formula & system & theory & remark & result \\
\hline
wurtzite GaN & (0001) film at +2% biaxial strain, uniform polarization reversal through the layered hexagonal structure & r2SCAN+rVV10 & not checked against measurements & activation barrier for ferroelectric switching 486.6 meV per formula unit \\
Hf0.5Zr0.5O2:Y (Pca2₁, 6.25% cation-site substitution, 1.56% of O sites vacant for charge balance) & uniform switching through the tetragonal structure, (111) film, ε_biax = +1%, one quasirandom Hf15Zr15Y2O63 cell & r2SCAN & not checked against measurements & activation barrier for ferroelectric switching 43.4 meV per formula unit; energy of the switched state referenced to the as-built state, dopants staying on the same sites 13.6 meV per formula unit; half the switched polarization along c 44.7 μC cm⁻² \\
wurtzite-type AlN with boron substituted on 8.33% of the cation sites & (0001) film, equibiaxial strain +2%, one SQS realization (Al44B4N48), lowest unconstrained path found for polarization switching in 48 f.u. & HSE06 on r2SCAN+rVV10 geometries & not checked against measurements & activation barrier for ferroelectric switching 75.4 meV per formula unit \\
wurtzite-type AlN with lanthanum substituted on 16.7% of the cation sites & ε = +2% (biaxial), (0001) film, Al40La8N48 SQS supercell, collective wurtzite-to-wurtzite inversion via the layered-hexagonal geometry & r2SCAN & not checked against measurements & activation barrier for ferroelectric switching 348.2 meV per formula unit; energy of the switched state referenced to the as-built state, dopants staying on the same sites 9.5 meV per formula unit; half the switched polarization along c 113.7 μC cm⁻² \\
La–Gd co-doped polar o-phase ZrO2 (Pca2_1) with La on 3.12% and Gd on 3.12% of cation sites, compensated by vacancies on 1.56% of O sites & zero external stress, single Zr30LaGdO63 SQS cell, concerted ferroelectric switching via tetragonal geometry & HSE06 on r2SCAN+rVV10 geometries & not checked against measurements & activation barrier for ferroelectric switching 33.4 meV per formula unit \\
ZrO2:Sc (Pca2₁, 6.25% cation-site substitution, 1.56% of O sites vacant for charge balance) & -3% biaxially strained (111) film, disorder represented by a single Zr30Sc2O63 SQS, concerted polarization flip, polar and spacer layers exchanging roles & LDA & not checked against measurements & activation barrier for ferroelectric switching 32.9 meV per formula unit; energy of the switched state referenced to the as-built state, dopants staying on the same sites 22.1 meV per formula unit; half the switched polarization along c 58.4 μC cm⁻² \\
polar o-phase ZrO2 (Pca2_1) doped with Y on 6.25% of cation sites, with 1.56% of the O sites vacant for charge compensation and a further 1.56% vacant uncompensated & mechanically free, single SQS configuration Zr30Y2O62, uniform polarization flip, spacer layers turn polar and polar layers turn into spacers & r2SCAN & not checked against measurements & activation barrier for ferroelectric switching 30.5 meV per formula unit; energy of the switched state referenced to the as-built state, dopants staying on the same sites 7.2 meV per formula unit; half the switched polarization along c 49.8 μC cm⁻² \\
Zn-Si co-doped wurtzite Al0.75Sc0.25N with 8.33% Zn and 8.33% Si on the cation sites & zero stress, one Al28Sc12Si4Zn4N48 SQS supercell, best unconstrained minimum-energy path found for switching 48 f.u. & PBEsol & not checked against measurements & activation barrier for ferroelectric switching 64.7 meV per formula unit \\